DFT results

Crystal  Space group  Method  net magnetization [μ_B/atom]
trirutile-type lithium hexafluorotitanate  -  hybrid DFT (HSE06)  0.00
ScSe  P63/mmc  DFT (r2SCAN)  0.00
Ge2Se3  R-3m  r²SCAN+rVV10  0.00
Rh3Te2  Cmcm  DFT (r2SCAN)  0.00
Ta7W5  Cmmm  DFT (r2SCAN)  0.00
SrPt6As2  Pa-3  DFT-PBEsol  0.00
YPd4  P4/m  DFT (r2SCAN)  0.00
VO(PO4)  P4/n  DFT (r2SCAN)  0.00